{"compound": "AgInSiS4", "space_group": "I-4", "method": "r2SCAN", "energy separation ΔE to the next valence band [eV]": 0.29}
{"compound": "RhInGa", "space_group": "Pnma", "method": "r2SCAN", "perceptual lightness L*": 75, "a* coordinate in CIELAB color space": 0.00, "CIELAB yellow-blue coordinate b*": 1, "CIE 1976 a,b chroma": 1}